DFT results

1. TeO2 in C2/c, Se substituting for Te, 1 in 8: optB88-vdW (remark: doubtful: it includes the strain energy of another functional's geometry) substitution energy 1.36 eV
2. ordered In0.25Ga0.75Se0.75S0.25, Si-on-Ga substitution (SiGa) (next to 1 In, 1 S and 2 Se) in a sheet, 1 out of 12: r2SCAN+rVV10 (remark: doubtful: it includes the strain energy of another functional's geometry) substitution energy 2.00 eV
3. CuPZr4 in P4/mcc, S-on-P substitution (SP), 1 out of 4: WC (remark: doubtful: it includes the strain energy of another functional's geometry) substitution energy -0.19 eV
4. GaGeLaRh2 in I4mm, Zn-on-Ga substitution (ZnGa), 1 out of 5: DFT (r2SCAN) substitution energy 0.77 eV
5. CuGa3Hf3 in C2/m, Ta-on-Hf substitution (TaHf) (9-fold site), 1 out of 18: SevenNet-0 (machine-learned potential) substitution energy 0.75 eV
6. Hf3N2O3 in Cmc21, C-on-N substitution (CN) (3-fold site), 1 out of 8: r2SCAN+D3(BJ) (remark: doubtful: it includes the strain energy of another functional's geometry) substitution energy 4.65 eV
7. thortveitite-type Ge2In2O7 in C2/m, B-on-Ge substitution (BGe), 1 out of 6: hybrid DFT (HSE06) substitution energy 1.10 eV
8. Ga2S2Te in I41md, I substituting for Te, 1 in 6: DFT (PBEsol) substitution energy 0.82 eV
9. AlB2-type B2Ti in P6/mmm, Re-on-Ti substitution (ReTi), 1 out of 8: hybrid DFT (HSE06) substitution energy 3.44 eV
10. ordered Sn0.5Ge0.5Te in C2, Sb-on-Sn substitution (SbSn) (site 2 of 3), 1 out of 9: SG4 (remark: doubtful: it includes the strain energy of another functional's geometry) substitution energy 0.73 eV
11. NaAg2AlF6 in R-3, Pb substituting for Na, 1 in 4: PET-MAD-S 1.6 (machine-learned potential) substitution energy 2.96 eV
12. Y3C in Immm, Ca substituting for Y (site 1 of 2), 1 in 27: DFT (PBEsol) substitution energy 0.57 eV
13. ordered Hg0.4Zn0.6S in Cm, Au-on-Zn substitution (AuZn) (site 3 of 3), 1 out of 9: DFT (PBEsol) substitution energy 2.48 eV
14. Al3Mg2Rh in R-3m, Co-on-Rh substitution (CoRh), 1 out of 4: optB86b-vdW (remark: doubtful: it includes the strain energy of another functional's geometry) substitution energy 1.31 eV
15. chalcopyrite AlCuSe2 in I-42d, In-on-Al substitution (InAl), 1 out of 8: DFT (r2SCAN) substitution energy 0.90 eV
16. delafossite CoO2Pd, Lu-on-Pd substitution (LuPd), 1 out of 7: optB88-vdW (remark: doubtful: it includes the strain energy of another functional's geometry) substitution energy -4.26 eV
17. Ag3AuIn2 in P3m1, Hg-on-Ag substitution (HgAg) (site 4 of 6), 1 out of 24: DFT (LDA) (remark: doubtful: it includes the strain energy of another functional's geometry) substitution energy -0.20 eV
18. C40 CrSi2 in P6222, Mn substituting for Si, 1 in 18: MACE-MPA-0 (machine-learned potential) substitution energy 0.75 eV
19. Hf2Pd9Sn in P4/mmm, Au-on-Pd substitution (AuPd) (site 1 of 4), 1 out of 18: DFT (r2SCAN) substitution energy 0.80 eV
20. AuCu2Zn in Pmmm, Ag-on-Cu substitution (AgCu), 1 out of 16: DFT (PBEsol) substitution energy 0.23 eV
21. As5Ga3In3P in Pm, Sn-on-In substitution (SnIn) (next to 2 As and 2 P), 1 out of 6: hybrid DFT (HSE06) (remark: doubtful) substitution energy 1.44 eV
22. 211 MAX phase AlCTi2, F-on-C substitution (FC), 1 out of 8: DFT (LDA) (remark: doubtful: it includes the strain energy of another functional's geometry) substitution energy -1.61 eV
23. AsBa2O6Sc in Fm-3m, F-on-O substitution (FO), 1 out of 24: DFT (r2SCAN) substitution energy -0.23 eV
24. Sn3SrTi in P63/mmc, Nb-on-Ti substitution (NbTi), 1 out of 6: MS-B86bl (remark: doubtful: it includes the strain energy of another functional's geometry) substitution energy 0.38 eV
25. CdCu2GeS2Te2 in Fmm2, O-on-S substitution (OS), 1 out of 8: N12 (remark: doubtful: it includes the strain energy of another functional's geometry) substitution energy -0.73 eV
26. Bi2MnO8Pd3 in P-1, Pb-on-Bi substitution (PbBi), 1 out of 4: DFT (PBEsol) substitution energy 0.02 eV
27. Ca3Ir2Si4 in C2/m, Na-on-Ca substitution (NaCa) (8-fold site), 1 out of 9: PET-OMAD-S (machine-learned potential) substitution energy 1.44 eV
28. CsF8Re in P4/nmm, Rb-on-Cs substitution (RbCs), 1 out of 4: hybrid DFT (HSE06) substitution energy 0.18 eV
29. MoNTa in P4/nmm, Au-on-Mo substitution (AuMo), 1 out of 8: MACE-MPA-0 (machine-learned potential) substitution energy 1.67 eV
30. Ga3AlAs4 in R3m, Pb substituting for Al (site 2 of 2), 1 in 6: DFT (LDA) (remark: doubtful: it includes the strain energy of another functional's geometry) substitution energy 2.05 eV
31. HfS4Sn in P3m1, Nb-on-Hf substitution (NbHf) (site 1 of 2), 1 out of 6: HSE06+D3(BJ) (remark: doubtful: it includes the strain energy of another functional's geometry) substitution energy 2.62 eV
32. ordered In1.5Al0.5Se3 in Cm, Zr-on-In substitution (ZrIn) (4-fold site), 1 out of 12: r2SCAN+D3(BJ) substitution energy -2.06 eV